CdF₃K (Pm3̄m, cubic) (lattice parameters set to KZnF₃ values) was studied in GGA-PBEsol, where its bulk modulus B_0 equals 179 GPa.

AsLi₃ (P6₃/mmc, hexagonal) was studied in GGA-PBEsol, where its bulk modulus B_0 equals 36 GPa.